{"formula": "bare Ru(0001) surface", "case": "reaction Hf(NMe2)4 → Hf(NMe2)3* + NMe2* (Hf(NMe2)4 = tetrakis(dimethylamido)hafnium) at a full inhibitor layer of C6H6 (bound by C6H6 → C6H6*; 2.5 per nm²), 1.57 nm² cell, gas at 10 Pa", "xc": "transition-state theory on rev-vdW-DF2//r²SCAN+rVV10", "remark": "not checked against measurements; from a constrained structure, not a true saddle; includes a rearrangement of the surface; the inhibitors move aside, over an unknown barrier; the product can fall back, so it assumes a further step that takes 1 s; with estimated vibrations", "log10 of the net turnover frequency in s⁻¹ at 150 °C, neglecting competing reactions": -26.7, "log10 of the net turnover frequency in s⁻¹ at 250 °C, neglecting competing reactions": -25.4, "log10 of the net turnover frequency in s⁻¹ at 350 °C, neglecting competing reactions": -24.5}
{"formula": "single Ir adatom at an Ti-substituted A-type step of Ir(111), with every second edge atom replaced by Ti", "xc": "GGA-PBEsol", "remark": "the added element's arrangement is assumed", "E(step foot) − E(terrace) [eV]": -1.726}
{"formula": "reduced-density amorphous InGaZnO4 (ρ = 5.24 g cm⁻³)", "case": "In atom (neighbours O at 2.06, 2.13, 2.20, 2.26, 2.30 and 2.32 Å; nearest metal Ga at 3.06 Å), defect-free, quenched sample 3", "xc": "LAK ΔSCF on r²SCAN geometries", "remark": "not checked against measurements; a learned potential made the glass", "In 3d XPS binding energy shift vs. the mean over In atoms in the defect-free film [eV]": -0.51}
{"formula": "α-cristobalite SiO2(101) with 4.9 single silanols per nm²", "case": "N atom (in C10H31N5Ta; bonded to H, 2 C and Ta) of reacted Ta(NMe2)5 (turned into C10H31N5Ta (with H from the slab, on O)), coverage 0.61 per nm²", "xc": "HSE06 ΔSCF on r²SCAN+rVV10 geometries", "remark": "not checked against measurements; other products may be lower", "core-level N 1s binding-energy shift (relative to N bonded to 2 C and Ta in gaseous Ta(NMe2)5, the mean over its unlike such atoms) [eV]": 2.30}
{"formula": "Cl-precovered Rh(111) (6.0 Cl per nm²) with adsorbed O2", "case": "1.01 nm² cell", "xc": "RPBE//rev-vdW-DF2", "remark": "the same calculation in rev-vdW-DF2 missed its lab check on clean surfaces; an adsorbed state may be short-lived", "adsorption energy relative to that on the clean surface (positive = destabilized) [eV]": 0.44}
{"formula": "Ti2InC MAX phase", "xc": "r²SCAN", "remark": "not checked against measurements", "area fraction of open FS sheets [%]": 90, "fraction of the total Fermi surface area in closed electron pockets [%]": 9, "closed hole pockets, proportion of FS area [%]": 1}
{"formula": "w-GaN:Lu with Lu at 8.33% of cation sites", "case": "(0001) film at -1% biaxial strain, one quasi-random Ga44Lu4N48 cell, uniform polarization reversal through the layered hexagonal structure", "xc": "r²SCAN", "remark": "not checked against measurements", "energy barrier for polarization reversal [meV per formula unit]": 553.5, "reaction energy of polarization switching, E_final − E_initial, without dopant rearrangement [meV per formula unit]": 0.1, "ferroelectric polarization Ps along c, half of the total reversal 2P_s [μC/cm²]": 132.3}
{"formula": "bare Cu(111)", "case": "bis(ethylcyclopentadienyl)ruthenium adsorbed on a full inhibitor layer of 1-hexyne (bound by BuCCH → C6H9* + ½ H2; 6.1 per nm²), less one molecule per cell,, 1.48 nm² cell, gas at 10 Pa", "xc": "transition-state theory on rev-vdW-DF2//r²SCAN+rVV10", "remark": "not checked against measurements; with estimated vibrations", "log10 of the equilibrium site occupancy (fraction of sites) by the intact molecule at 250 °C, neglecting reactions": -9.2}
{"formula": "gaseous trihydrido(trimethylamine)aluminium (AlH3(NMe3))", "case": "N atom (bonded to 3 C and Al), isolated molecule", "xc": "r²SCAN on r²SCAN+rVV10 geometries", "Q_Bader of N (ground state) [e]": -1.27, "N Bader charge (core-hole state, incl. hole charge) [e]": -1.22}
{"formula": "H-covered 4H-SiC(000-1) with bilayer steps", "case": "band of the umbrella of SiH3 bonded to Si (one mode per cell) at the reacting site after the step SiH2(g) + H* → SiH3* (at a surface Si atom at a step's edge; with very narrow terraces), 2.6 nm² cell", "xc": "GGA-PBEsol", "remark": "not checked against measurements; the product may have lower forms; rough, from few k-points", "infrared intensity per cell, sum of the two in-plane polarizations [km/mol]": 200}
{"formula": "CH3NH2 on Mo(110)", "xc": "rev-vdW-DF2", "remark": "this method missed its lab check on binding energies", "G_ads (harmonic), 10 Pa, 200 °C [eV]": -0.06, "G_ads (harmonic), 10 Pa, 300 °C [eV]": 0.18, "G_ads (harmonic), 10 Pa, 400 °C [eV]": 0.42}
{"formula": "β-Si3N4(0001) with 6.0 NH2 and 6.0 NH per nm²", "case": "Hf atom (in C6H18HfN3; bonded to 3 N, and to 2 N of the surface) of the adsorbed product of the step N-Hf(NEtMe)3* + NH3 → N-Hf(NH2)(NEtMe)2* + HNEtMe (earlier: Hf(NEtMe)4 binds at N-H and loses NEtMe as HNEtMe), coverage 0.67 per nm²", "xc": "HSE06 ΔSCF on r²SCAN+rVV10 geometries", "remark": "not checked against measurements; the product may have lower forms; less sure for a transition metal in a compound", "Hf 4f7/2 core-level shift (CLS) referenced to Hf coordinated by 4 N in the free Hf(NEtMe)4 molecule [eV]": -1.02}
{"formula": "anatase TiO2:Te (1 Te_Ti per 8 f.u.)", "case": "stress-free, space group Cm", "xc": "r²SCAN+rVV10", "remark": "not checked against measurements", "effective coordination number of Te": 5, "Δr_max(Te) from the ideal site [Å]": 0.13, "Δr_max(O) from the ideal site [Å]": 0.33}
{"formula": "LiRuIn2", "sg": "Fm-3m", "xc": "r²SCAN", "remark": "not checked against measurements", "area fraction of open FS sheets [%]": 46, "closed hole pockets, proportion of FS area [%]": 22, "fraction of the total Fermi surface area in closed electron pockets [%]": 32}
{"formula": "polar orthorhombic Hf0.5Zr0.5O2 (space group 29) with a cation-site Si fraction of 9.38%", "case": "stress-free, one quasi-random Zr15Hf14Si3O64 cell, single domain, axis 1 the long one and 3 along the polarization as counted from fluorite", "xc": "r²SCAN+rVV10", "remark": "not checked against measurements; uncertain, as one strain is very soft; functionals disagree widely", "d33 [pm/V]": -9.1}
{"formula": "4-layer MoSe2 van der Waals homostructure in AbA-CaC-AcA-CaC registry", "case": "sites lettered from the bottom, anions in capitals", "xc": "rev-vdW-DF2", "remark": "not checked against measurements", "valence band maximum with respect to the top-surface vacuum level [eV]": -5.241, "energy of the conduction band bottom with the top-side vacuum level set to zero [eV]": -4.309}